Simulation summary

r2SCAN+rVV10 predicts that RuO4 adsorbed on a full inhibitor layer of octylphosphonic acid (bound by OctPO3H2 + OH* → PC8H18O3* + H2O; 0.7 per nm²) on methylated amorphous SiO2 (a model of SiOCH), with 2.8 Si-CH3 and 1.4 OH per nm² (1.45 nm² cell) (remark: one patch of a glass that a learned potential made; the slab may have a lower form) has a minimum interatomic distance between O of the adsorbed molecule and Si of the substrate surface of 3.18 Å, a precursor Ru height above the top non-hydrogen atom of the undisturbed layer of -2.2 Å and a net Bader charge on the adsorbed molecule of -0.05 e.